Simulation summary

RPBE run on MnWB₂ (space group Amm2), (111) surface plane finished: DFT (RPBE) adsorption energy for H* = -0.38 eV, DFT (RPBE) adsorption energy for Cl* = -1.19 eV, DFT-RPBE ΔΔE_ads(H − Cl) = 0.81 eV
RPBE run on NiVTe2 (space group Pmna), (010) surface finished: DFT (RPBE) adsorption energy for H* = 0.41 eV, DFT (RPBE) adsorption energy for N* = 1.18 eV, DFT-RPBE ΔΔE_ads(H − N) = -0.77 eV
RPBE run on MnGa2 (space group P4/mmm), (100) surface finished: DFT (RPBE) adsorption energy for H* = -0.27 eV, *OH adsorption energy ΔE from RPBE = -0.28 eV, energy of adsorption of H minus that of OH using the Hammer–Hansen–Nørskov revised PBE (RPBE) functional = 0.00 eV
RPBE run on Ir₈Fe (space group I4/mmm), (301) surface plane finished: DFT (RPBE) adsorption energy for H* = -0.41 eV, DFT (RPBE) adsorption energy for O* = 0.57 eV, DFT-RPBE ΔΔE_ads(H − O) = -0.98 eV
RPBE run on Ga2GeSe (space group I-42d), (110) surface (remark: relaxed again to a volume 10% larger than its try's) finished: DFT (RPBE) adsorption energy for H* = 0.31 eV
RPBE run on Hf2Pd3Cu (space group P4mm), (110) surface finished: DFT (RPBE) adsorption energy for H* = -0.33 eV
RPBE run on Mo₃NbB₄ (space group Amm2), (001) surface plane, slab: large finished: DFT (RPBE) adsorption energy for H* = -0.74 eV
RPBE run on Mn4N3 (space group I4/mmm), (100) surface finished: DFT (RPBE) adsorption energy for H* = -0.02 eV, *OH adsorption energy ΔE from RPBE = 0.04 eV, energy of adsorption of H minus that of OH using the Hammer–Hansen–Nørskov revised PBE (RPBE) functional = -0.06 eV
RPBE run on TaInS₂ (space group P6̄m2), (0001) surface plane (remark: relaxed again to a volume 9% larger than its try's) finished: DFT (RPBE) adsorption energy for H* = 0.48 eV
RPBE run on In₂CdGd (space group Cmcm), (110) surface plane finished: DFT (RPBE) adsorption energy for H* = 0.24 eV
RPBE run on NiZr₂Ge₂ (space group C2/m), (201̄) surface plane finished: DFT (RPBE) adsorption energy for H* = -0.152 eV, *CO adsorption energy ΔE from RPBE = -1.48 eV, energy of adsorption of H minus that of CO using the Hammer–Hansen–Nørskov revised PBE (RPBE) functional = 1.33 eV
RPBE run on TaTi₇N₈ (space group Fm3̄m), (100) surface plane finished: DFT (RPBE) adsorption energy for H* = -0.27 eV, *OH adsorption energy ΔE from RPBE = -1.177 eV, energy of adsorption of H minus that of OH using the Hammer–Hansen–Nørskov revised PBE (RPBE) functional = 0.91 eV
RPBE run on Pd₅Mg₂Sb (space group Pbam) finished: DFT (RPBE) adsorption energy for H* = -0.62 eV
RPBE run on Hg₃Na (space group P6₃/mmc), (101̄0) surface plane (remark: relaxed again to an a axis 7% longer than its try's) finished: DFT (RPBE) adsorption energy for H* = 0.69 eV
RPBE run on Pd₈Ge₂P (space group C2/m), (201) surface plane finished: DFT (RPBE) adsorption energy for H* = -0.03 eV, *OH adsorption energy ΔE from RPBE = 0.66 eV, energy of adsorption of H minus that of OH using the Hammer–Hansen–Nørskov revised PBE (RPBE) functional = -0.69 eV
RPBE run on NbNi2Ir (space group Cmcm), (001) surface finished: DFT (RPBE) adsorption energy for H* = -0.56 eV